Calculated properties

| Formula | Case | Functional | Closest approach of the molecule's C to any surface Cu atom [Å] | Closest approach of the molecule's O to any surface Cu atom [Å] | Maximum C-O bond elongation upon adsorption [%] | Q_Bader(adsorbate) [e] |
|---|---|---|---|---|---|---|
| bare Cu(111) | hexafluoroacetylacetone (enol) adsorbed, 0.88 nm² cell | r²SCAN+rVV10 | 2.02 | 2.09 | 10 | -1.05 |